- α-cristobalite SiO₂(101) surface with 4.9 single silanol groups/nm², reaction O-Si(OEt)3* + NH2 → O-Si(OEt)2(OCHMe)* + NH3 (hydrogen abstraction by a radical; following O-H* + Si(OEt)4 → O-Si(OEt)3* + EtOH; the grafted Si is bonded to one O of the surface), cell area 1.63 nm²: HSE06-D3(BJ)//r2SCAN+rVV10 computed gap of the thin slab with its surface states (before the step) 7.06 eV, highest occupied level of the slab (before the step, relative to vacuum) -8.00 eV, lowest unoccupied level of the slab (before the step, relative to vacuum) -0.94 eV, computed gap of the thin slab with its surface states (at the transition state) 3.22 eV, computed gap of the thin slab with its surface states (after the step, with any gaseous product gone) 3.67 eV, highest occupied level of the slab (after the step, with any gaseous product gone, relative to vacuum) -4.82 eV
- GaN(112̄0) slab, otherwise clean, reaction N2H4(g) + H* → N2H3* + H2(g) (exchange with a surface group; the molecule's H atom bonds to the surface group's H atom, and the rest of the molecule stays on the surface) at a surface Ga atom, cell area 1.14 nm²: HSE06-D3(BJ)//r2SCAN+rVV10 (remark: its k-points omit Γ, so the gap may be too wide) computed gap of the thin slab with its surface states (before the step) 3.52 eV, highest occupied level of the slab (before the step, relative to vacuum) -6.19 eV, lowest unoccupied level of the slab (before the step, relative to vacuum) -2.67 eV, computed gap of the thin slab with its surface states (at the transition state) 3.84 eV, computed gap of the thin slab with its surface states (after the step, with any gaseous product gone) 3.80 eV, highest occupied level of the slab (after the step, with any gaseous product gone, relative to vacuum) -6.10 eV
- hydroxylated α-Al₂O₃(0001) (15.3 bridging OH nm⁻²), reaction O-H* + O-Ti(OH)3* → (O)2Ti(OH)2* + H2O (condensation; following O-H* + TiCl4 → O-TiCl3* + HCl and then O-TiCl3* + H2O → O-TiCl2(OH)* + HCl and then O-TiCl2(OH)* + H2O → O-TiCl(OH)2* + HCl and then O-TiCl(OH)2* + H2O → O-Ti(OH)3* + HCl; the grafted Ti is bonded to one O and two OH of the surface), cell area 1.37 nm²: HSE06-D3(BJ)//r2SCAN+rVV10 computed gap of the thin slab with its surface states (before the step) 5.56 eV, highest occupied level of the slab (before the step, relative to vacuum) -6.76 eV, lowest unoccupied level of the slab (before the step, relative to vacuum) -1.20 eV, computed gap of the thin slab with its surface states (at the transition state) 5.25 eV, computed gap of the thin slab with its surface states (after the step, with any gaseous product gone) 5.70 eV, highest occupied level of the slab (after the step, with any gaseous product gone, relative to vacuum) -6.88 eV
- (0001) face of β-Si₃N₄ bearing 6.0 NH₂ and 6.0 NH per 100 Å², reaction Al-N-H* + AlCl3 → Al-N-AlCl2* + HCl (next cycle's ligand exchange; following N-H* + AlMe3 → N-AlMe2* + CH4 and then N-AlMe2* + NH3 → N-AlMe(NH2)* + CH4 and then N-AlMe(NH2)* + NH3 → N-Al(NH2)2* + CH4; the grafted Al is bonded to one N and two NH2 of the surface), cell area 1.50 nm²: HSE06-D3(BJ)//r2SCAN+rVV10 computed gap of the thin slab with its surface states (before the step) 4.17 eV, highest occupied level of the slab (before the step, relative to vacuum) -5.02 eV, lowest unoccupied level of the slab (before the step, relative to vacuum) -0.85 eV, computed gap of the thin slab with its surface states (after the step, with any gaseous product gone) 4.50 eV, highest occupied level of the slab (after the step, with any gaseous product gone, relative to vacuum) -6.20 eV, lowest unoccupied level of the slab (after the step, with any gaseous product gone, relative to vacuum) -1.70 eV
- pristine GaAs(110), etch step *AsH2 + *AsH → *As + AsH3(g) (AsH3 forming from AsH2 and a neighbouring AsH; once the site has reacted with 3 HF), cell area 1.35 nm²: HSE06-D3(BJ)//r2SCAN+rVV10 (remark: its k-points omit Γ, so the gap may be too wide; the initial surface may have a lower form; the reference surface relaxed to a lower form) computed gap of the thin slab with its surface states (before the step) 2.13 eV, highest occupied level of the slab (before the step, relative to vacuum) -5.53 eV, lowest unoccupied level of the slab (before the step, relative to vacuum) -3.40 eV
- 4H-SiC(0001):H (1 H per top Si), etch step (*C)3Si• + CF3I(g) → (*C)3SiI + CF3(g) (the dangling bond taking I from CF3I), cell area 0.98 nm²: HSE06-D3(BJ)//r2SCAN+rVV10 (remark: on the hexagonally stacked one of this polytype's two terraces) computed gap of the thin slab with its surface states (before the step) 2.21 eV, highest occupied level of the slab (before the step, relative to vacuum) -5.64 eV, lowest unoccupied level of the slab (before the step, relative to vacuum) -3.43 eV, computed gap of the thin slab with its surface states (after the step, with any gaseous product gone) 3.42 eV, highest occupied level of the slab (after the step, with any gaseous product gone, relative to vacuum) -6.65 eV, lowest unoccupied level of the slab (after the step, with any gaseous product gone, relative to vacuum) -3.23 eV
- Ge(111), with one H on each top Ge atom, etch step (*Ge)SiH2F + HCl(g) → *GeH + SiH2ClF(g) (HCl breaking the last Si-Ge back bond), 1.25 nm² cell: r2SCAN+rVV10 (remark: its k-points omit Γ, so the gap may be too wide) computed gap of the thin slab with its surface states (before the step) 1.48 eV, computed gap of the thin slab with its surface states (at the transition state) 1.49 eV, computed gap of the thin slab with its surface states (after the step, with any gaseous product gone) 1.49 eV
- (2×1)-reconstructed Si₀.₅Ge₀.₅(100) surface with each dimer atom terminated by one fluorine atom, etch step (*Ge)(*Si)(*SiF)GeF + HF(g) → (*Si)(*SiF)GeF2 + *GeH (HF breaking the Ge-Ge back bond), Ge with F at 1.75 Å, Si at 2.40 and 2.47 Å and Ge at 2.43 Å in the initial state, 2.43 Å bond ruptured, 1.22 nm² per cell: r2SCAN+rVV10 (remark: its k-points omit Γ, so the gap may be too wide; one random arrangement of the alloy) computed gap of the thin slab with its surface states (before the step) 1.41 eV, computed gap of the thin slab with its surface states (at the transition state) 1.33 eV, computed gap of the thin slab with its surface states (with the products adsorbed) 1.53 eV
- Si(100)-2×1 slab with the dangling bond of every dimer atom saturated by one H, reaction Si-H* + InEt3 → Si-InEt2* + C2H6 (ligand exchange on a hydrogen-ended surface), cell area 1.18 nm²: HSE06-D3(BJ)//r2SCAN+rVV10 (remark: its k-points omit Γ, so the gap may be too wide) computed gap of the thin slab with its surface states (before the step) 2.12 eV, highest occupied level of the slab (before the step, relative to vacuum) -5.50 eV, lowest unoccupied level of the slab (before the step, relative to vacuum) -3.38 eV, computed gap of the thin slab with its surface states (at the transition state) 2.07 eV, computed gap of the thin slab with its surface states (after the step, with any gaseous product gone) 2.12 eV, highest occupied level of the slab (after the step, with any gaseous product gone, relative to vacuum) -5.23 eV
- a-Si₂N₂O slab carrying 1.7 NH₂, 3.4 OH and 3.4 NH per nm² of surface, etch step (*N)(*O)2SiF + HF(g) + NH3(g) → (*N)(*O)SiF2 + *OH + NH3(g) (HF breaking the Si-O back bond, with NH3 as the proton's relay), at the reacting Si, whose initial neighbours F, O, O and N sit at 1.59, 1.62, 1.62 and 1.70 Å, with cleavage of the 1.62 Å bond, lateral cell area 1.18 nm²: r2SCAN+rVV10 (remark: one patch of a glass that a learned potential made; one site of one small amorphous model; the surface is metastable, as it has a lower form) computed gap of the thin slab with its surface states (before the step) 4.48 eV
- pristine In₀.₅Ga₀.₅As(110), etch step (*AsH)(*Cl)GaCl2 → the surface without it + GaCl3(g) (GaCl3 leaving; once the site has reacted with 3 HCl), cell area 1.46 nm²: HSE06-D3(BJ)//r2SCAN+rVV10 (remark: its k-points omit Γ, so the gap may be too wide; the alloy is an ordered stand-in) computed gap of the thin slab with its surface states (before the step) 2.06 eV, highest occupied level of the slab (before the step, relative to vacuum) -6.11 eV, lowest unoccupied level of the slab (before the step, relative to vacuum) -4.06 eV, computed gap of the thin slab with its surface states (after the step, with any gaseous product gone) 2.01 eV, highest occupied level of the slab (after the step, with any gaseous product gone, relative to vacuum) -5.29 eV, lowest unoccupied level of the slab (after the step, with any gaseous product gone, relative to vacuum) -3.27 eV
- clean AlN(10-10), reaction CBr4(g) → CBr3* + Br* (dissociative adsorption; CBr3 goes to the Al atom and Br to the N atom) at two bonded surface atoms (bare Al and bare N), 1.23 nm² cell: HSE06-D3(BJ)//r2SCAN+rVV10 (remark: its k-points omit Γ, so the gap may be too wide) computed gap of the thin slab with its surface states (before the step) 4.17 eV, highest occupied level of the slab (before the step, relative to vacuum) -6.33 eV, lowest unoccupied level of the slab (before the step, relative to vacuum) -2.16 eV